Calculated properties

- AgBiPCl, sheet, +2% biaxial strain in its plane: DFT (LDA) energy relative to the unstrained cell 3.308 meV/atom, mean in-plane stress, positive in tension 0.622 N/m
- Co₂PtPd₅ (#123): PET-OMat-S (machine-learned potential) (remark: without LO-TO splitting) highest zone-center phonon 212 cm⁻¹